Within DFT (r2SCAN), Ca2ScGaS5 (Cmc2_1, orthorhombic) is found to have an energy spacing of the two uppermost valence bands of 0.00 eV. Within r2SCAN+rVV10, C7H7NO3 (P-1, triclinic) is found to have an energy spacing of the two uppermost valence bands of 0.37 eV. Within DFT (r2SCAN), K2CaHgF6 (P2_1/c, monoclinic) is found to have an energy spacing of the two uppermost valence bands of 0.00 eV. C4HF3N2O (P2_1/c, monoclinic) was studied in r2SCAN+rVV10, where its energy spacing of the two uppermost valence bands equals 0.00 eV.